Simulation summary

a free-standing (101) film of 8 cation layers cut from tetragonal (P42/nmc) Hf0.5Zr0.5O2, indexed on a 3.6 × 3.6 × 5.2 Å cell, Hf and Zr in alternate planes, with 4 × (O replaced by 2 F) on each face per 45 Å² cell by r2SCAN+rVV10 (remark: not checked against measurements; the film left that phase as it relaxed, and what it became depends on the search) -> mean metal–ligand bond distance ⟨d⟩ in metal layer 1 numbered from the termination with the higher vacuum level 2.091 Å, mean metal–ligand bond distance ⟨d⟩ in metal layer 2 numbered from the termination with the higher vacuum level 2.131 Å, mean metal–ligand bond distance ⟨d⟩ in metal layer 3 numbered from the termination with the higher vacuum level 2.126 Å, mean metal–ligand bond distance ⟨d⟩ in metal layer 4 numbered from the termination with the higher vacuum level 2.124 Å, mean metal–ligand bond distance ⟨d⟩ in metal layer 5 numbered from the termination with the higher vacuum level 2.125 Å, mean metal–ligand bond distance ⟨d⟩ in metal layer 6 numbered from the termination with the higher vacuum level 2.127 Å
unsupported 8-cation-layer HfO2 (010) slab cleaved from the antipolar Pbca phase, indexed on a 10.0 × 5.2 × 5.0 Å cell, bare by r2SCAN+rVV10 (remark: not checked against measurements) -> mean cation–anion bond length in cation layer 1 (numbered from the surface, average of the two faces) 2.046 Å, mean cation–anion bond length in cation layer 2 (numbered from the surface, average of the two faces) 2.124 Å, mean cation–anion bond length in cation layer 3 (numbered from the surface, average of the two faces) 2.132 Å, mean cation–anion bond length in cation layer 4 (numbered from the surface, average of the two faces) 2.132 Å
isolated slab with 6 metal-atom layers built from bulk P21/c ZrO2 in the (001) orientation, with 1 × (O replaced by 2 Cl) on each face per 27 Å² cell by r2SCAN+rVV10 (remark: not checked against measurements) -> mean cation–anion bond length in cation layer 1 (numbered from the surface, average of the two faces) 2.164 Å, mean cation–anion bond length in cation layer 2 (numbered from the surface, average of the two faces) 2.164 Å, mean cation–anion bond length in cation layer 3 (numbered from the surface, average of the two faces) 2.144 Å